Simulation summary

a-SiO2 (4.1 OH/nm²), reaction O-[C3H9Si]* + HfCp2Cl2 → O-Hf(C5H5)2Cl* + [C3H9Si]Cl (HfCp2Cl2 = dichlorobis(cyclopentadienyl)hafnium) at a full inhibitor layer of (dimethylamino)trimethylsilane (bound by SiMe3(NMe2) + H* → SiC3H9* + C2H7N; 2.8 per nm²), less one molecule per cell,, surface cell area 1.45 nm² / HSE06-D3(BJ)//r²SCAN+rVV10 (remark: not checked against measurements; one patch of a glass that a learned potential made; the slab has a lower form) / reaction energy (from the separated reactants to the adsorbed products): 0.89 eV / reaction energy (from the separated reactants to the separated products): -0.19 eV
non-crystalline In–Ga–Zn oxide with [In]:[Ga]:[Zn] = 3:2:1, In atom (with a share of the trapped electrons; neighbours O at 2.21, 2.25, 2.33 and 2.35 Å; nearest metal Ga at 3.17 Å; 1.75 Å from the defect) at an O vacancy (charge 0; the missing O was bonded to 2 In and 1 Ga; nearest metals In at 1.8 Å, In at 2.3 Å, Ga at 2.6 Å, Ga at 3.0 Å and Ga at 3.3 Å) / HSE06 ΔSCF on r²SCAN geometries (remark: not checked against measurements; a learned potential made the glass; it may ionize in a larger cell) / core-level In 3d binding-energy shift (relative to its element's mean in the defect-free film): -1.20 eV